r²SCAN predicts that Ge2 Pd1 Pt5 Si1 (space group Amm2) (uniaxial [010] strain of +3%, laterally clamped) has a DOS within ~0.2 eV of EF of 0.217 states/eV per atom, an E_strained − E_unstrained of 10.36 meV/atom and a uniaxial stress σ (positive in tension) of 7.154 GPa.